Calculated properties

Formula, Symmetry, Functional, Result
Ca3Sn4, No. 71, r2SCAN meta-GGA, 3d-projected local density of states at the Fermi level per eV per calcium atom 0.30; 5s-projected local density of states at the Fermi level per eV per tin atom 0.063; 5p-projected local density of states at the Fermi level per eV per tin atom 0.34
Sc4RhAg2In, No. 166, r2SCAN meta-GGA, electronic DOS at the Fermi energy 0.65 per eV per atom